Computed values

HSE06-D3(BJ)//r2SCAN+rVV10 predicts that the etch step CCl4(g) → CCl3 (on 1 Sr) + Cl (on 2 Sr), where the CCl3 is held only through its Cl, with no bond from its C to the surface (CCl4 breaking its C-Cl bond) on SrTiO3(001) (tetragonal phase, SrO termination, no adsorbates) (cell area 1.21 nm²) (remark: not checked against measurements; the path was followed in a higher electronic state) has a reaction energy with the separated reactants as the zero of energy of 0.38 eV.
r2SCAN+rVV10//rev-vdW-DF2 gives SiF3N(CH3)2* → SiF2N(CH3)2* + F* on Si-terminated HfSi(210) (b < c < a) (remark: not checked against measurements) a reaction energy at infinite separation of the adsorbed species of -0.73 eV.
HSE06-D3(BJ)//r2SCAN+rVV10 predicts that the reaction OH* + H* → H2O(g) (recombinative desorption) at two neighbouring top atoms (In-OH and In-H) on otherwise hydrogen-covered InN(0001) surface (three out of four top-layer atoms carry H, 1.30 nm² simulation cell) (remark: not checked against measurements; a structure isn't fully relaxed; its electronic state is in doubt; the surface rearranged as it relaxed) has a ΔE_r to the adsorbed product state, prior to desorption of 0.42 eV and an energy required to desorb the gaseous product of 0.95 eV.
r2SCAN+rVV10//rev-vdW-DF2 gives H2* + Cl* → HCl* + H* at the (110) facet of RhAl terminated by both Al and Rh, with 6.9 Cl per nm² already preadsorbed (A = 1.01 nm²) (remark: not checked against measurements; an adsorbed state may be short-lived) a reaction energy at infinite separation of the adsorbed species of 0.32 eV.
r2SCAN+rVV10 predicts that the reaction Si-O + H2O → Si-OH + H-O of one molecule with one Si-O bond in TiSi2O6 glass (one typical site, d(Si–O) = 1.61 Å, ∠Si–O–Ti = 139°, attacked Si coordination 4 O, leaving O coordination 1 Si + 1 Ti) (remark: this method missed its lab check on reaction energies; a learned potential made the glass; other bonds change too; the search is unsure in glasses with a metal; the attacked bond doesn't fully break; counted from a lower form of the glass) has an E(product) − E(empty glass) − E(free molecule) of 0.13 eV.
r2SCAN+rVV10 gives the reaction Si-O + H2 → Si-H + H-O of one molecule with one Si-O bond in borosilicate glass with an atomic ratio B:Si = 4:15 (modeled as Si30B8O72) (site selected as typical, Si–O distance 1.62 Å, first shell of 4 O for the attacked Si and 2 Si for the leaving O, Si–O–Si = 136°) (remark: this method missed its lab check on reaction energies; the glass is a bond-switching model) an E(product) − E(empty glass) − E(free molecule) of 1.30 eV.
r2SCAN+rVV10//rev-vdW-DF2 gives Al(CH3)ClF(ads) → Al(CH3)Cl(ads) + F(ads) on RuAl(110) with mixed Al/Ru termination (remark: this method puts whole depositions too far uphill; the slab's lower magnetic state isn't used) a reaction energy at infinite separation of the adsorbed species of 0.64 eV.
rev-vdW-DF2//r2SCAN+rVV10 predicts that the etch step (*Ge)GeF3 + *Ge-F → *Ge + *Ge + GeF4(g) (GeF4 leaving, with a neighbour's F; once the site has reacted with 2 F2) on Ge(110) with a monolayer of F (one on each outermost Ge atom) (in-plane cell area of 1.36 nm²) (remark: r2SCAN+rVV10 missed its lab check on desorption; may include the relief of strain in an etched pit; other bonds change too) has a ΔE_rxn (to separated products) of 0.27 eV.
RPBE//rev-vdW-DF2 predicts that AlH(CH3)2* dissociation to AlH(CH3)* and CH3* on the Al-terminated Al3Ta(110) surface at a precoverage of 5.7 I nm⁻² (A = 1.4 nm²) (remark: this method puts whole depositions too far uphill; an adsorbed state may be short-lived; the layer rearranges into a higher form than its reference, and a lower one may exist) has a reaction energy at infinite separation of the adsorbed species of 0.53 eV.
rev-vdW-DF2 predicts that the reaction Cu(cod)* → Cu* + cod* on Al/Cu-terminated η2-CuAl(001) (axes b < c < a) (cod: 1,5-cyclooctadiene) (remark: this method puts whole depositions too far uphill) has a reaction energy at infinite separation of the adsorbed species of 0.15 eV.
optB88-vdW//rev-vdW-DF2 predicts that ligand loss from adsorbed Al(N(CH3)3) yielding one Al adatom and adsorbed N(CH3)3 on Al-terminated NiAl(100) (remark: this method puts whole depositions too far uphill) has a reaction energy at infinite separation of the adsorbed species of 0.00 eV.
rev-vdW-DF2 predicts that decomposition of adsorbed CCH2CCHCHCC to adsorbed CCHCHCC and adsorbed CH2C on the Ir(100) surface (remark: not checked against measurements) has a reaction energy at infinite separation of the adsorbed species of 0.28 eV.
rev-vdW-DF2//r2SCAN+rVV10 gives the reaction Si2Cl6 → SiCl3* + SiCl3* (dissociative adsorption; SiCl3 = trichlorosilyl) on bare rutile TiO2(110) (1.15 nm² cell) (remark: not checked against measurements; sensitive to the slab's thickness) a reaction energy with the separated reactants as the zero of energy, to the product of -1.41 eV.
rev-vdW-DF2 gives CH3OH* → CH2OH* + H* on Mo(110) precovered with 1.7 C6H6/nm² (A = 1.75 nm²) (remark: not checked against measurements) a reaction energy at infinite separation of the adsorbed species of -0.60 eV.
rev-vdW-DF2//r2SCAN+rVV10 predicts that the reaction O-H* + BCl3 → O-BCl2* + HCl (first ligand exchange) on hydroxylated monoclinic HfO2(-111), with 2.3 terminal OH and 2.3 bridging OH per nm² (simulation cell of area 1.31 nm²) (remark: not checked against measurements) has a reaction energy with reactants and products at infinite separation of -1.03 eV, a ΔE from infinitely separated reactants to infinitely separated products for the best of the sites tested of -1.96 eV, an energy change on going from infinitely separated reactants to surface-bound products, before any desorb of -1.59 eV and a ΔE_des (gaseous product) of 0.55 eV.
rev-vdW-DF2//r2SCAN+rVV10 gives the etch step (*N)SiF3 + HF(g) + HF(g) → *NH + HF(g) + SiF4(g) (HF breaking the last Si-N back bond, with a second HF as the proton's relay; once the site has reacted with 2 HF; the site also has a dative bond to *NH2) on a-Si3N4 with 4.3 NH2/nm² and 4.3 NH/nm² (Si site, nearest neighbors before the step: F 1.61 Å, F 1.61 Å, F 1.63 Å, N 1.73 Å, N 2.15 Å, bond broken: 1.73 Å, cell area: 1.16 nm²) (remark: not checked against measurements; its edge-sharing tetrahedra may be unusually reactive; one patch of a glass that a learned potential made; one site of one small amorphous model; the surface is metastable, as it has a lower form) a ΔE_rxn with reactants and products at infinite separation of -0.45 eV.
HSE06-D3(BJ)//r2SCAN+rVV10 gives the etch step *GaF + *N + HF(g) + HF(g) → *GaF-F + *N-H + HF(g), where F is shared with Ga (HF splitting its H-F bond over GaF and N, with a second HF as the proton's relay) on 3/4-ML F-covered GaN(0001) (ML = one F per top Ga) (N site with initial N–Ga bond lengths of 1.95, 1.97, 1.98 and 1.99 Å, cell area 1.05 nm²) (remark: not checked against measurements; other bonds change too; the polar slab has an unscreened field) a ΔE (separated reactants → separated products) of -0.64 eV.
RPBE//r2SCAN+rVV10 predicts that the reaction F* + H* → HF(g) (recombinative desorption) at two bonded surface atoms (Si-F and C-H) on 4H-SiC(11-20) slab with the remaining surface sites capped by H atoms (simulation cell of area 1.07 nm²) (remark: not checked against measurements) has a reaction energy to the separated products of 3.84 eV, an energy change to the adsorbed products, before desorption of 3.45 eV and a ΔE_des (gaseous product) of 0.38 eV.
RPBE//rev-vdW-DF2 predicts that CCHCHC* → CHCHC* + C* over the Si-terminated hexagonal MoSi2(10-11) surface (remark: not checked against measurements) has a reaction energy at infinite separation of the adsorbed species of -0.12 eV.
optB88-vdW//rev-vdW-DF2 gives the reaction Ti(C6H6)* → Ti(cyclo[CCHCHCHCHCH])* + H* on Si/Ti-terminated C54-TiSi2(131) (axes a < b < c) (remark: this method puts whole depositions too far uphill) a reaction energy at infinite separation of the adsorbed species of 0.42 eV.
RPBE//rev-vdW-DF2 gives the reaction SiH2Cl2* → SiH2Cl* + Cl* on Si-terminated tetragonal WSi2(112) precovered with 4.0 N(CH3)2 per nm² (1.24 nm² cell) (remark: not checked against measurements) a reaction energy at infinite separation of the adsorbed species of 0.02 eV.
RPBE//rev-vdW-DF2 gives the reaction Zr(CH3O)(MeCp)(CH3)* → Zr(CH3O)(MeCp)* + CH3* on Si-terminated ZrSi2(021) (axes c < a < b) (remark: this method puts whole depositions too far uphill) a reaction energy at infinite separation of the adsorbed species of -1.17 eV.
rev-vdW-DF2 predicts that CHCCHCC(ads) → CHCC(ads) + CHC(ads) on IrAl(110) (Al/Ir termination, Al precoverage 15.6 nm⁻²) (A = 1.02 nm²) (remark: not checked against measurements; the surface itself rearranges; the products may have a lower form, or attract) has a reaction energy at infinite separation of the adsorbed species of 1.06 eV.
rev-vdW-DF2//r2SCAN+rVV10 predicts that the reaction Si2H5* → SiH(SiH3)* + H* (decomposition of an adsorbed fragment; the group's H moves to a surface Ge atom that is two bonds from its site, and its Si atom bonds to a surface Ge atom that is two bonds from its site) at the two atoms of one dimer (Ge-Si2H5 and Ge-H) on otherwise clean Si(001)-2×1, with its top layer of Ge (2.36 nm² cell) (remark: not checked against measurements; the reference surface relaxed to a lower form) has a reaction energy to the product, at the best site found of -0.05 eV.
rev-vdW-DF2 predicts that the reaction TaH2(NH2)Cp2* → TaH2Cp2* + NH2* on N-terminated ε-TaN(10-11) (remark: this method puts whole depositions too far uphill; an adsorbate's ring lies on the surface, and has nearly left its metal) has a reaction energy at infinite separation of the adsorbed species of -1.24 eV.
RPBE//rev-vdW-DF2 gives Mo(N(CH3)2)4* → Mo(N(CH3)2)3* + N(CH3)2* on the Si-terminated Mo5Si3(110) surface (remark: this method puts whole depositions too far uphill) a reaction energy at infinite separation of the adsorbed species of -0.83 eV.
r2SCAN+rVV10 predicts that the reaction Te-O + H2O → Te-OH + H-O of one molecule with one Te-O bond in amorphous TeO2 (at one 1.88 Å bond picked for a low product, with the attacked Te bonded to 3 O, and the leaving O to 2 Te at an angle of 129° to the bond) (remark: this method missed its lab check on reaction energies; a learned potential made the glass; the molecule splits at another bond first; the attacked bond doesn't fully break) has an E(product) − E(empty glass) − E(free molecule) of -0.68 eV.
HSE06-D3(BJ)//r2SCAN+rVV10 predicts that the reaction Bi (adatom) + Si (top layer) → Bi (top layer) + Si (adatom) (an adatom's exchange into the top layer) on clean Si(001)-(2×1) (surface supercell of 2.36 nm²) (remark: not checked against measurements; its electronic state is in doubt) has an energy of the products relative to the reactants of -0.17 eV.
r2SCAN+rVV10//rev-vdW-DF2 predicts that the reaction SiH3CH3* → CH3* + SiH3* on Si-terminated PtSi(011) (axes b < a < c) precovered with 4.4 PF3 per nm² (A = 1.58 nm²) (remark: not checked against measurements; the layer rearranges into a lower form than its reference; an adsorbed state may be short-lived; the search may have missed a lower arrangement of the layer) has a reaction energy at infinite separation of the adsorbed species of -1.57 eV.
r2SCAN+rVV10 predicts that the reaction Si-OH + HBr → Si-Br + H2O of one molecule with one Si-OH bond in amorphous Si36O75H6 cell representing SiO2 with one OH per six silicon atoms (attack at Si in 4-fold O coordination, leaving O attached to 1 H and 1 Si with a bond angle of 125°, at one 1.61 Å bond selected for a low-energy TS) (remark: this method missed its lab check on reaction energies; the glass is a bond-switching model) has a reaction energy E_rxn (w.r.t. the isolated molecule and bare glass, by-product outgassed, negative if downhill) of 0.57 eV.
RPBE//rev-vdW-DF2 gives Hf(NH3)F2(ads) → Hf(NH2)F2(ads) + H(ads) on HfN(100) with mixed Hf/N termination (remark: this method puts whole depositions too far uphill) a reaction energy at infinite separation of the adsorbed species of -1.03 eV.
RPBE//r2SCAN+rVV10 predicts that the ligand transfer F* + AlCl(CH3)2 → CH3* + AlFCl(CH3), which hands CH3 to a top Hf atom (originally bonded to 6 F; already with 2 CH3 in place of as many F) on (100) facet of HfF4 (cell area 1.52 nm²) (remark: not checked against measurements; other bonds change too; the product has a lower form) has a ΔE (separated reactants → separated products) of 1.90 eV and an E_des(product) of 0.78 eV.